[PBEsol] AgNi4Er (space group F-43m) (remark: doubtful): density of states within about 0.2 eV of the Fermi level = 3.404 states/eV per atom, spin polarisation near the Fermi level = -78.89 %
[LDA] MoHfC2 (space group P4/mmm): density of states within about 0.2 eV of the Fermi level = 0.402 states/eV per atom, mean Fermi velocity = 6.591 10⁵ m/s
[SCAN] AuScSi (space group P-6m2), -1.5% (0001) biaxial strain (remark: doubtful: the average over energy may be far from the value at the Fermi level itself, and can even change the other way): density of states within about 0.2 eV of the Fermi level = 0.251 states/eV per atom
[LDA] CuCl2 (space group Fm-3m): density of states within about 0.2 eV of the Fermi level = 1.489 states/eV per atom, mean Fermi velocity = 1.840 10⁵ m/s
[rSCAN] TaSc (space group P-3m1), constrained to the TiTa lattice: density of states within about 0.2 eV of the Fermi level = 0.977 states/eV per atom, mean Fermi velocity = 2.575 10⁵ m/s
[r2SCAN] Co4Ru5V (space group P4/mmm): density of states within about 0.2 eV of the Fermi level = 1.099 states/eV per atom, spin polarisation near the Fermi level = -4.53 %, largest spin moment on one atom = 2.030 μB
[r2SCAN] CuCoZr2 (space group Pm), uniaxial [001] strain of -0.75%: density of states within about 0.2 eV of the Fermi level = 0.780 states/eV per atom, mean Fermi velocity = 2.544 10⁵ m/s
[PBE] VTaS5 (space group Pm), constrained to the TaNbS5 lattice: density of states within about 0.2 eV of the Fermi level = 0.623 states/eV per atom, spin polarisation near the Fermi level = 38.99 %, largest spin moment on one atom = 0.859 μB
[WC] Al2PtIr (space group P4/mmm), +1% (001) biaxial strain: density of states within about 0.2 eV of the Fermi level = 0.258 states/eV per atom, mean Fermi velocity = 7.968 10⁵ m/s
[PBEsol] AgCs2AsCl6 (space group P4/mmm), constrained to the Cs2AgSbCl6 lattice: density of states within about 0.2 eV of the Fermi level = 0.150 states/eV per atom
[PBEsol] BiSrNO2 (space group I4/mcm) (remark: doubtful): density of states within about 0.2 eV of the Fermi level = 0.378 states/eV per atom
[PBEsol] Al2Co (space group P-3m1): density of states within about 0.2 eV of the Fermi level = 0.617 states/eV per atom, mean Fermi velocity = 4.547 10⁵ m/s, spin polarisation near the Fermi level = -7.85 %, largest spin moment on one atom = 0.555 μB
[r2SCAN] AlScGeO (space group R-3m): density of states within about 0.2 eV of the Fermi level = 0.103 states/eV per atom
[r2SCAN] SiSn (space group I-4m2): density of states within about 0.2 eV of the Fermi level = 0.378 states/eV per atom, mean Fermi velocity = 13.00 10⁵ m/s
[revPBE] WC-type MoP: density of states within about 0.2 eV of the Fermi level = 0.383 states/eV per atom, mean Fermi velocity = 6.297 10⁵ m/s
[LDA] ReMnSr2Sb4 (space group I-4m2): density of states within about 0.2 eV of the Fermi level = 0.511 states/eV per atom, spin polarisation near the Fermi level = -10.92 %, largest spin moment on one atom = 2.929 μB
[PBE] NbSSe, atomically thin sheet, uniaxially strained in-plane by -0.75%, normal to a shortest lattice vector: density of states within about 0.2 eV of the Fermi level = 0.928 states/eV per atom, energy relative to the unstrained cell = 0.430 meV/atom, uniaxial stress, positive in tension = -0.619 N/m
[LDA] PbBe2Ge2 (space group P4/nmm), +3% uniaxial strain along [100] (remark: doubtful: the k-mesh, or the interpolation on it, may be too coarse): density of states within about 0.2 eV of the Fermi level = 0.229 states/eV per atom
[PBE] B2 MgLa (space group Pm-3m), -3% biaxial strain in the (001) plane, other dimensions held: density of states within about 0.2 eV of the Fermi level = 0.997 states/eV per atom, mean Fermi velocity = 3.806 10⁵ m/s, mean in-plane stress, positive in tension = -2.570 GPa
[LDA] TaRu2Al (space group P4/mmm), +1.8% shear strain between [100] and [001]: density of states within about 0.2 eV of the Fermi level = 0.232 states/eV per atom, mean Fermi velocity = 5.063 10⁵ m/s, energy relative to the unstrained cell = 1.725 meV/atom, shear stress = 2.151 GPa
[PBEsol] Ni4SiGe3 (space group Cm), -2.4% uniaxial strain along [100]: density of states within about 0.2 eV of the Fermi level = 0.381 states/eV per atom, energy relative to the unstrained cell = 4.007 meV/atom, uniaxial stress, positive in tension = -4.150 GPa
[r2SCAN+D4] InAuBr4 (space group P3m1): density of states within about 0.2 eV of the Fermi level = 1.089 states/eV per atom
[PBEsol] Ag8YCs (space group C2/m) (remark: doubtful): density of states within about 0.2 eV of the Fermi level = 0.375 states/eV per atom
[TPSS] PtSnSe4 (space group P3m1), constrained to the SnPtS4 lattice: density of states within about 0.2 eV of the Fermi level = 0.101 states/eV per atom
[PBEsol] Al2Ir (space group P4/mmm), uniaxial [110] strain of +0.5%: density of states within about 0.2 eV of the Fermi level = 0.326 states/eV per atom, mean Fermi velocity = 8.375 10⁵ m/s, energy relative to the unstrained cell = 0.136 meV/atom, uniaxial stress, positive in tension = 0.541 GPa
[LDA] BiAg3 (space group P-6m2): density of states within about 0.2 eV of the Fermi level = 0.368 states/eV per atom, mean Fermi velocity = 8.845 10⁵ m/s, energy relative to the Pm-3m structure = 124.6 meV/atom
[PBEsol] GeSiC (space group Imm2), -1% (001) biaxial strain: density of states within about 0.2 eV of the Fermi level = 0.145 states/eV per atom, energy relative to the unstrained cell = 1.596 meV/atom, mean in-plane stress, positive in tension = -1.745 GPa
[PBE] Pb4AuRh (space group I422), uniaxial [110] strain of +1.6%: density of states within about 0.2 eV of the Fermi level = 0.517 states/eV per atom, energy relative to the unstrained cell = 1.090 meV/atom, uniaxial stress, positive in tension = 0.837 GPa
[LDA] InS (space group Fm-3m), on the lattice of InSe: density of states within about 0.2 eV of the Fermi level = 0.531 states/eV per atom, mean Fermi velocity = 7.357 10⁵ m/s, elastic constant C11 = 34.78 GPa, elastic constant C12 = 42.78 GPa, elastic constant C44 = 21.20 GPa
[RPBE] Co3LiC (space group Pm-3m), without spin polarization: density of states within about 0.2 eV of the Fermi level = 1.387 states/eV per atom
[PBEsol+D3+SOC] Ge3C (space group P3m1): density of states within about 0.2 eV of the Fermi level = 0.148 states/eV per atom
[BLYP] C54 TiSi2 (space group Fddd), +2% (001) biaxial strain: density of states within about 0.2 eV of the Fermi level = 0.377 states/eV per atom, energy relative to the unstrained cell = 8.574 meV/atom, mean in-plane stress, positive in tension = 4.211 GPa